{"compound": "CoNiRu2Si8", "space_group": "Cm", "method": "PET-OMat-S (machine-learned potential)", "frequency of the lowest Γ-point optical mode (negative values denote imaginary frequencies) [cm-1]": 101.3}
{"compound": "Mo2Se3Te", "space_group": "Imm2", "method": "rev-vdW-DF2", "cell volume per atom [Å³/atom]": 21.7}
{"compound": "CdMg2S4Zn", "space_group": "I-42m", "system": "ε_biax = +1.2% in the (001) plane", "method": "PET-MAD-S 1.6 (machine-learned potential)", "cell volume per atom [Å³/atom]": 22.6}
{"compound": "Al3Ga3Ni2Pt2", "space_group": "Pm", "system": "ε_biax = +3% in the (001) plane", "method": "DFT-PBE", "maximum distance from Ni to its first-shell neighbors [Å]": 2.973, "perpendicular strain ε⊥ along the (001) normal [%]": -2.337}
{"compound": "Cu3GaNi3Ta", "space_group": "Pmmm", "system": "under uniaxial strain of -1.6% in the [100] direction", "method": "DFT-PBEsol", "remark": "doubtful", "average transverse strain [%]": 0.741}
{"compound": "BaCaNb2O6", "space_group": "Amm2", "method": "DFT-PBE", "volumetric mass density [g/cm³]": 5.634, "avg. NN distance rNN [Å]": 2.155, "lattice parameter along the a axis [Å]": 8.144, "b lattice parameter [Å]": 5.736, "unit cell dimension c [Å]": 5.795, "mean distance d_avg of the 6 nearest atoms from the Nb site [Å]": 2.038}
{"compound": "hexagonal CsMgCl3", "space_group": "P63/mmc", "system": "+1% biaxial strain in the (0001) plane", "method": "DFT-PBE", "perpendicular strain ε⊥ along the (0001) normal [%]": -0.140}
{"compound": "O4TiV", "space_group": "I-4m2", "method": "DFT-PBE", "DOS within ~0.2 eV of EF [states/eV per atom]": 0.534, "spin polarization P close to the Fermi level [%]": 98.01, "maximum local spin moment [μB]": 1.115}
{"compound": "CoMoSi2", "space_group": "P4/mmm", "method": "DFT-r2SCAN", "cell volume per atom [Å³/atom]": 12.2}
{"compound": "HfO6Pb2Zr", "space_group": "P4/mmm", "method": "mBJ", "remark": "doubtful", "electron effective mass m* [m_e]": 0.35}
{"compound": "CSnZr2 MAX phase", "method": "DFT-PBEsol", "cell volume per atom [Å³/atom]": 17.6}
{"compound": "GaN", "system": "sheet", "method": "revPBE+D3(BJ)", "hole effective mass (harmonic mean over directions) [m_e]": 1.244}